Computed values

Y6MnSn2, (10-10) film, about 14 Å thick (on the ordered crystal's own axes) | HSE06 | total magnetic moment per atom: 0.0 μ_B/atom
lead manganese bromide (PbMn<sub>2</sub>Br<sub>6</sub>) in C2/m, no. 12 | LDA | total magnetic moment per atom: 1.1 μ_B/atom
intermetallic Co<sub>5</sub>Cu(11-20) slab in P-6m2, no. 187, 3.7 Å thick | PBEsol | total magnetic moment per atom: 1.5 μ_B/atom
Fe4Co3 in I4/mmm, (001) surface, 9.8 Å film | optPBE-vdW | total magnetic moment per atom: 2.4 μ_B/atom